Formula, System, Functional, Remark, Result
amorphous Si3N4 with 4.3 NH2 and 4.3 NH per nm², "tetrakis(dimethylamido)molybdenum adsorbed, 1.16 nm² cell", transition-state theory on rev-vdW-DF2//r2SCAN+rVV10, not checked against measurements; one patch of a glass that a learned potential made; the reference surface relaxed to a lower form; the slab has a lower form, "Arrhenius parameter E_a of molecular desorption at 250 °C 0.60 eV; 150 °C rate constant for desorption as the intact molecule, as log10(k/s⁻¹) 11.4; 250 °C rate constant for desorption as the intact molecule, as log10(k/s⁻¹) 12.8"
amorphous SiO2 surface bearing 4.1 OH groups per nm², "methoxytrimethylsilane adsorbed, surface cell area 1.45 nm²", transition-state theory on r2SCAN+rVV10, not checked against measurements; one patch of a glass that a learned potential made; the slab has a lower form, "Arrhenius parameter E_a of molecular desorption at 250 °C 0.93 eV; log₁₀ of the Arrhenius prefactor for desorption of the intact molecule, in s⁻¹, at 250 °C 18.2; 150 °C rate constant for desorption as the intact molecule, as log10(k/s⁻¹) 7.0; 250 °C rate constant for desorption as the intact molecule, as log10(k/s⁻¹) 9.2; 350 °C rate constant for desorption as the intact molecule, as log10(k/s⁻¹) 10.6; 450 °C rate constant for desorption as the intact molecule, as log10(k/s⁻¹) 11.6"
bare (001) face of TiSi2 in the C54 structure (Strukturbericht notation), "MoCl5 adsorbed on a full inhibitor layer of acetic acid (bound by AcOH → C2H3O2* + H*; 3.2 per nm²), surface cell area 1.57 nm²", transition-state theory on optB88-vdW//r2SCAN+rVV10, not checked against measurements; the slab has a lower form; with estimated vibrations, "Arrhenius parameter E_a of molecular desorption at 400 °C 1.53 eV; 250 °C rate constant for desorption as the intact molecule, as log10(k/s⁻¹) 4.6; 400 °C rate constant for desorption as the intact molecule, as log10(k/s⁻¹) 7.9; 550 °C rate constant for desorption as the intact molecule, as log10(k/s⁻¹) 10.0"
amorphous HfO2 with 6.7 OH per nm², "MoO2Cl2 adsorbed on a full inhibitor layer of butanethiol (bound by BuSH + OH* → C4H9S* + H2O; 3.3 per nm²), 1.19 nm² cell", transition-state theory on optB88-vdW//r2SCAN+rVV10, not checked against measurements; one patch of a glass that a learned potential made; with estimated vibrations, "Arrhenius parameter E_a of molecular desorption at 400 °C 1.18 eV; 250 °C rate constant for desorption as the intact molecule, as log10(k/s⁻¹) 6.5; 400 °C rate constant for desorption as the intact molecule, as log10(k/s⁻¹) 9.1; 550 °C rate constant for desorption as the intact molecule, as log10(k/s⁻¹) 10.7"
bare ruthenium(0001), "bis(ethylcyclopentadienyl)ruthenium adsorbed on a full inhibitor layer of methanethiol (bound by MeSH → CH3S* + ½ H2; 6.3 per nm²), less one molecule per cell,, surface cell area 1.57 nm²", transition-state theory on optB88-vdW//r2SCAN+rVV10, not checked against measurements; with estimated vibrations, "Arrhenius parameter E_a of molecular desorption at 250 °C 0.82 eV; 150 °C rate constant for desorption as the intact molecule, as log10(k/s⁻¹) 8.5; 250 °C rate constant for desorption as the intact molecule, as log10(k/s⁻¹) 10.4; 350 °C rate constant for desorption as the intact molecule, as log10(k/s⁻¹) 11.6"
bare W(110), "Mo(CO)6 adsorbed on a full inhibitor layer of hexanethiol (bound by HexSH → C6H13S* + ½ H2; 6.1 per nm²), less one molecule per cell,, 1.48 nm² cell", transition-state theory on optB88-vdW//r2SCAN+rVV10, not checked against measurements; the reference layer relaxed to a lower form; with estimated vibrations, "Arrhenius parameter E_a of molecular desorption at 250 °C 0.53 eV; 150 °C rate constant for desorption as the intact molecule, as log10(k/s⁻¹) 10.1; 250 °C rate constant for desorption as the intact molecule, as log10(k/s⁻¹) 11.3; 350 °C rate constant for desorption as the intact molecule, as log10(k/s⁻¹) 12.1"
amorphous Al2O3 surface bearing 7.2 OH groups per nm², "tetrakis(dimethylamido)molybdenum adsorbed on a full inhibitor layer of (dimethylamino)trimethylsilane (bound by SiMe3(NMe2) + H* → SiC3H9* + C2H7N; 2.7 per nm²), less one molecule per cell,, surface cell area 1.11 nm²", transition-state theory on HSE06-D3(BJ)//r2SCAN+rVV10, not checked against measurements; one patch of a glass that a learned potential made; the slab has a lower form; with estimated vibrations, "Arrhenius parameter E_a of molecular desorption at 250 °C 0.89 eV; 150 °C rate constant for desorption as the intact molecule, as log10(k/s⁻¹) 8.0; 250 °C rate constant for desorption as the intact molecule, as log10(k/s⁻¹) 10.0; 350 °C rate constant for desorption as the intact molecule, as log10(k/s⁻¹) 11.4"
"Si0.5Ge0.5(100)-(2×1), with one Cl on each dimer atom", "SiH4 adsorbed, 1.22 nm² cell", transition-state theory on r2SCAN+rVV10, not checked against measurements; one random arrangement of the alloy, "Arrhenius parameter E_a of molecular desorption at 250 °C 0.02 eV; log₁₀ of the Arrhenius prefactor for desorption of the intact molecule, in s⁻¹, at 250 °C 13.0; 150 °C rate constant for desorption as the intact molecule, as log10(k/s⁻¹) 12.7; 250 °C rate constant for desorption as the intact molecule, as log10(k/s⁻¹) 12.8; 350 °C rate constant for desorption as the intact molecule, as log10(k/s⁻¹) 12.8; 450 °C rate constant for desorption as the intact molecule, as log10(k/s⁻¹) 12.8"
bare TiN(100), "tetrakis(dimethylamido)hafnium adsorbed on a full inhibitor layer of acetylacetone (enol) (bound by Hacac → C5H7O2* + ½ H2; 3.4 per nm²), less one molecule per cell,, 1.78 nm² cell", transition-state theory on optB88-vdW//r2SCAN+rVV10, not checked against measurements; with estimated vibrations, "Arrhenius parameter E_a of molecular desorption at 250 °C 0.80 eV; 150 °C rate constant for desorption as the intact molecule, as log10(k/s⁻¹) 9.5; 250 °C rate constant for desorption as the intact molecule, as log10(k/s⁻¹) 11.4; 350 °C rate constant for desorption as the intact molecule, as log10(k/s⁻¹) 12.6"
bare copper(111), "dichlorobis(cyclopentadienyl)hafnium adsorbed on a full inhibitor layer of butanethiol (bound by BuSH → C4H9S* + ½ H2; 6.1 per nm²), less one molecule per cell,, surface cell area 1.48 nm²", transition-state theory on r2SCAN+rVV10, not checked against measurements; with estimated vibrations, "Arrhenius parameter E_a of molecular desorption at 250 °C 0.52 eV; log₁₀ of the Arrhenius prefactor for desorption of the intact molecule, in s⁻¹, at 250 °C 17.6; 150 °C rate constant for desorption as the intact molecule, as log10(k/s⁻¹) 11.4; 250 °C rate constant for desorption as the intact molecule, as log10(k/s⁻¹) 12.6"
bare molybdenum(110), "bis(tert-butylimido)bis(dimethylamido)molybdenum adsorbed on a full inhibitor layer of aniline (bound by aniline → C6H6N* + ½ H2; 2.6 per nm²), surface cell area 1.54 nm²", transition-state theory on optB88-vdW//r2SCAN+rVV10, not checked against measurements; with estimated vibrations, "Arrhenius parameter E_a of molecular desorption at 250 °C 0.97 eV; 150 °C rate constant for desorption as the intact molecule, as log10(k/s⁻¹) 8.1; 250 °C rate constant for desorption as the intact molecule, as log10(k/s⁻¹) 10.3; 350 °C rate constant for desorption as the intact molecule, as log10(k/s⁻¹) 11.8"